Computed values

Within r2SCAN+rVV10 with HSE06 band edges, a missing sulfur atom in W₃Se₄S₂ in P6̄m2, hexagonal (remark: further charges may be stable; The perfect crystal gains by a distortion that a defect or a carrier set off in another calculation, so it is probably unstable at 0 K, and these numbers are for the undistorted form) is found to have an emission FWHM at 300 K for hole capture in charge state -1 of 0.17 eV.
Within r2SCAN+rVV10 with HSE06 band edges, a calcium antisite on the gallium site in Ga₂CaSe₄ in I422, tetragonal (remark: further charges may be stable) is found to have a luminescence band width at 300 K for capture of an electron by the defect with charge 0 of 0.38 eV.
A substitutional aluminum impurity at the tin site in V₂SnSrO₈ in C2/c, monoclinic was studied in r2SCAN with HSE06 band edges, where its luminescence band width at 300 K for capture of an electron by the defect with charge 0 equals 0.65 eV.
Within r2SCAN with HSE06 band edges, C on As's site in TaRuAs in F-43m (remark: further charges may be stable) is found to have a luminescence band width at 300 K for capture of an electron by the defect with charge 0 of 0.30 eV.
A zinc antisite on the tungsten site in monoclinic WZnSr₂O₆ was studied in r2SCAN with HSE06 band edges (remark: further charges may be stable; The perfect crystal gains by a distortion that a defect or a carrier set off in another calculation, so it is probably unstable at 0 K, and these numbers are for the undistorted form), where its emission FWHM at 300 K for hole capture in charge state -3 equals 0.45 eV.
Within r2SCAN with HSE06 band edges, S on Cl's site in BaSbO2Cl in Cmcm is found to have a luminescence band width at 300 K for capture of an electron by the defect with charge 0 of 0.52 eV.
Within r2SCAN with HSE06 band edges, Ga on Ge's site in alpha-PbO2-type GeO2 in Pbcn (remark: further charges may be stable) is found to have a luminescence band width at 300 K for capture of an electron by the defect with charge 0 of 0.68 eV.
A missing aluminum atom in Al₈SbAs₇ in F4̄3m, cubic (site 16e at 0.13 0.13 0.13) was studied in HSE (remark: further charges may be stable), where its emission FWHM at 300 K for hole capture in charge state -2 equals 0.24 eV.
A substitutional arsenic impurity at the selenium site in Rb₃GePSe₇ in P1̄, triclinic (site 2i at 0.04 0.93 0.69) was studied in r2SCAN+rVV10 with HSE06 band edges, where its luminescence band width at 300 K for capture of an electron by the defect with charge 0 equals 0.34 eV.
A missing oxygen atom in double perovskite MoCaBa₂O₆ was studied in r2SCAN with HSE06 band edges (remark: further charges may be stable; The perfect crystal gains by a distortion that a defect or a carrier set off in another calculation, so it is probably unstable at 0 K, and these numbers are for the undistorted form), where its emission FWHM at 300 K for hole capture in charge state +1 equals 0.62 eV.
Within r2SCAN with HSE06 band edges, interstitial oxygen in VAlO₄ in C2/m, monoclinic is found to have a luminescence band width at 300 K for capture of an electron by the defect with charge +1 of 0.76 eV.
F on S's site in AgNiSbS3 in P212121 (site 4a at 0.16 0.12 0.91) was studied in r2SCAN with HSE06 band edges, where its emission FWHM at 300 K for hole capture in charge state 0 equals 0.25 eV.
A substitutional silicon impurity at the aluminum site in AlZn₂CuTe₄ in I4̄2m, tetragonal was studied in r2SCAN+rVV10 with HSE06 band edges, where its emission FWHM at 300 K for hole capture in charge state 0 equals 0.27 eV.
Within r2SCAN with HSE06 band edges, a missing silicon atom in akimotoite (MgSiO₃) in R3̄, rhombohedral (remark: further charges may be stable) is found to have a luminescence band width at 300 K for capture of an electron by the defect with charge -3 of 0.87 eV.
Within r2SCAN with HSE06 band edges, C on O's site in BaTi4O9 in Pmmn (site 2b at 0.25 0.75 0.16) (remark: further charges may be stable) is found to have an emission FWHM at 300 K for hole capture in charge state -2 of 0.61 eV.
A missing aluminum atom in rhombohedral Al₄C₃ in R3̄m, rhombohedral (site 6c at 0 0 0.29) was studied in r2SCAN with HSE06 band edges, where its emission FWHM at 300 K for hole capture in charge state -3 equals 0.42 eV.